Computed values

Sc2AlSi2 (P4/mbm), neutral B interstitial, 30-atom cell, from the pure elements | GGA-PBEsol | defect formation enthalpy ΔHf 1.01 eV
CdSn3Se4 (No. 123) | r²SCAN | ΔEf -0.46 eV/atom